{"formula": "PbCrPa2O8", "sg": "Cmmm", "xc": "r²SCAN", "distance to the next valence band of its spin [eV]": 0.28}
{"formula": "BaCuF5", "sg": "Imma", "xc": "r²SCAN", "distance to the next valence band of its spin [eV]": 0.13}
{"formula": "Ra2GdAg5S6", "sg": "C2/m", "xc": "r²SCAN", "distance to the next valence band of its spin [eV]": 0.27}
{"formula": "Cu5MgO8", "sg": "F-43m", "xc": "r²SCAN", "distance to the next valence band of its spin [eV]": 0.05}
{"formula": "K2MnF5·H2O", "sg": "P21/m, No. 11", "xc": "r2SCAN+U", "distance to the next valence band of its spin [eV]": 1.48}
{"formula": "MnO9Sr3Ti2", "sg": "P-3m1, No. 164", "xc": "r2SCAN+U", "distance to the next valence band of its spin [eV]": 0.00}
{"formula": "La2Na2PaSe6", "sg": "C2/m, No. 12", "xc": "r2SCAN+rVV10", "distance to the next valence band of its spin [eV]": 1.70, "distance to the valence top of the other spin [eV]": 1.72}
{"formula": "K3O8RbRu2", "sg": "P-3m1, No. 164", "xc": "r²SCAN", "distance to the next valence band of its spin [eV]": 0.00}